Computed values

At the MACE-MPA-0 (machine-learned potential) level, CuCo5MoTa (space group P4/mmm, #123) shows a volume of 12 Å³ per atom.

At the PET-OMAD-S (machine-learned potential) level, SnInSc4C2 (space group P-6m2, #187) shows a shear modulus (Hill average) of 51.43 GPa, a Young's modulus (Hill average) of 127.8 GPa, an elastic constant C11 of 161.9 GPa, an elastic constant C12 of 56.34 GPa, an elastic constant C13 of 33.90 GPa and an elastic constant C33 of 171.6 GPa.

At the MACE-MPA-0+D3(BJ) (machine-learned potential) level, ordered Al0.5Ga0.5N (space group P3m1, #156) (+1.2% uniaxial strain along [0001]) shows a volume of 11 Å³ per atom.

According to r2SCAN meta-GGA, Al3Ru3TaTi (space group Pmm2, #25) has a volume of 15 Å³ per atom.

According to DFT-LDA, Au4NbMg3 (space group P4/mmm, #123) has a volume of 17 Å³ per atom.

At the WC level, Zr3Pt2NiSi3 (space group P3m1) shows a mean electron mass of 1.12 electron masses.

At the LDA (VWN) level, Sr4Au3Sb (space group I4/mmm) shows a density of states within about 0.2 eV of the Fermi level of 0.568 states/eV per atom.

According to r2SCAN+D3(BJ), V3TeSe5 (space group Cm, #8) has a β of the conventional cell of 110.0 °.

According to r2SCAN+SOC, ordered Hf0.5Ti0.5TaSi2 (space group Pmmm, #47) has a calculated band gap of 0.0 eV.

At the TM level, AuRb4I2Cl (space group P-1, #2) (remark: doubtful: it includes the strain energy of another functional's geometry) shows an energy of formation of -1.3 eV per atom.

At the WC level, Nb3Si2 (space group P4/mbm, #127) shows a calculated band gap of 0.0 eV.

According to GGA-PBEsol, Li7Co (space group Fm-3m, #225) (remark: not the ground state) has a density of states within about 0.2 eV of the Fermi level of 0.635 states/eV per atom, a spin polarisation near the Fermi level of -37.09 %, a shear modulus (Hill average) of 11.27 GPa, a Young's modulus (Hill average) of 28.46 GPa, an elastic constant C11 of 27.25 GPa and an elastic constant C12 of 16.38 GPa.